CSi₅ [No. 187], -0.5% isotropic strain within the (0001) plane | Tersoff (force field) | elastic strain energy: 0.612 meV/atom | ⟨σ∥⟩ (tension positive): -1.204 GPa